| Crystal | System | Method | Remark | Result |
|---|---|---|---|---|
| dissociation of adsorbed MoCl4 into adsorbed MoCl3 and Cl on Al-precovered Mo(321) (5.4 Al atoms per nm²) | supercell area of 1.11 nm² | harmonic transition-state theory on r2SCAN+rVV10//rev-vdW-DF2 | the same calculation in rev-vdW-DF2 missed its lab check on clean surfaces' barriers; it may split as it lands; may be too fast, as any rise to the separated fragments isn't counted | base-10 logarithm of the forward reaction rate constant in s⁻¹ at 200 °C 11.8; base-10 logarithm of the forward reaction rate constant in s⁻¹ at 300 °C 12.1; base-10 logarithm of the forward reaction rate constant in s⁻¹ at 400 °C 12.3 |
| surface reaction Ir(CH2CHCH2)(CO)3(ads) → Ir(CH2CHCH2)(CO)2(ads) + CO(ads) on CH2CHCH2-covered Ir(111) (3.1 CH2CHCH2 per nm²) | supercell area of 1.61 nm² | harmonic transition-state theory on r2SCAN+rVV10//rev-vdW-DF2 | the same calculation in rev-vdW-DF2 missed its lab check on clean surfaces' barriers; a bond is so stretched that an adsorbate may be little more than its pieces; a ligand is bound by another atom than usual; may be too fast, as any rise to the separated fragments isn't counted | base-10 logarithm of the forward reaction rate constant in s⁻¹ at 200 °C 11.8; base-10 logarithm of the forward reaction rate constant in s⁻¹ at 300 °C 12.0; base-10 logarithm of the forward reaction rate constant in s⁻¹ at 400 °C 12.2 |
| the reaction Ru(EtCp)(dmpd)* + O* → Ru(EtCp)* + CH3C(CH2)CHC(CH3)CH2O* on Ru(0001) precovered with 5.0 O per nm² | 1.59 nm² cell, dmpd: 2,4-dimethylpentadienyl | harmonic transition-state theory on optB88-vdW//rev-vdW-DF2 | the same calculation in rev-vdW-DF2 missed its lab check on clean surfaces' barriers; the path may rise further; only an estimate, as no saddle converged; may be too fast, as any rise to the separated fragments isn't counted | common logarithm of the rate constant of the forward reaction in s⁻¹ per site, at 200 °C and unit coverages -15.8; common logarithm of the rate constant of the forward reaction in s⁻¹ per site, at 300 °C and unit coverages -10.8; common logarithm of the rate constant of the forward reaction in s⁻¹ per site, at 400 °C and unit coverages -7.2 |
| the reaction BH2F* → BHF* + H* on Rh(100) | - | harmonic transition-state theory on RPBE//rev-vdW-DF2 | no saddle, as the path falls straight to the products; further bonds break past the saddle | base-10 logarithm of the forward reaction rate constant in s⁻¹ at 200 °C 12.1; base-10 logarithm of the forward reaction rate constant in s⁻¹ at 300 °C 12.1; base-10 logarithm of the forward reaction rate constant in s⁻¹ at 400 °C 12.1; log10 of the site-normalized backward rate constant in s⁻¹ at unit coverages, 300 °C 4.8; log₁₀ of the surface reaction probability per collision from the gas phase at 300 °C -1.9 |